formula & symmetry & case & theory & result \\
\hline
wurtzite GaN & P63mc & As on N's site next to a vacancy of Ga, charge -2, spin 1/2, about Cs symmetry, nucleus: Ga with 4 N at 1.87 to 1.98 Å, 3.09 Å from the atom with the most spin, mean of 3 alike & HSE06 & quadrupole coupling eQVzz/h of ⁶⁹Ga -24.7 MHz; field-gradient asymmetry η 0.11; net spin on the atom (in its Voronoi cell) -0.002 electrons; net s spin on the atom (in its PAW sphere) -0.001 electrons; net p spin on the atom (in its PAW sphere) -0.001 electrons; net d spin on the atom (in its PAW sphere) 0.001 electrons \\
beta-Ga$_{2}$O$_{3}$ & C2/m & substitutional N on the O site (N$_\text{O}$), charge +2, spin 1/2, on the O site with 3 Ga at a mean 1.91 Å, about C1 symmetry, nucleus: Ga with 5 O at 1.92 to 2.09 Å and 1 N at 2.10 Å, 2.1 Å from the atom with the most spin & HSE06 & quadrupole coupling eQVzz/h of ⁶⁹Ga -6.91 MHz; field-gradient asymmetry η 0.58; net spin on the atom (in its Voronoi cell) -0.001 electrons; net s spin on the atom (in its PAW sphere) -0.003 electrons; net p spin on the atom (in its PAW sphere) -0.003 electrons; net d spin on the atom (in its PAW sphere) 0.003 electrons \\
InGaZnO4 & P2/m & Li on Zn's site next to N on O's site, Ga and Zn ordered in rows, charge -1, spin 1/2, on the O site with 2 Ga and 2 Zn at a mean 2.03 Å, about Cs symmetry, nucleus: Ga with 4 O at 1.88 to 2.09 Å and 1 N at 1.90 Å, 1.9 Å from the atom with the most spin, mean of 2 alike & DD-PBE0 on HSE06 geometries & quadrupole coupling eQVzz/h of ⁶⁹Ga -22.0 MHz; net spin on the atom (in its Voronoi cell) -0.007 electrons \\